- Mn2Sb2O7 in Fd-3m, neutral Sb-on-Mn antisite, 44-atom cell: LDA (remark: not the ground state) D(E) averaged from about 0.4 eV below to about 0.4 eV above E_F 0.063 states/eV per atom, spin polarization near the Fermi level 12.22 %, M_tot per cell 34.89 μB, largest single-site spin moment (m_max) 4.860 μB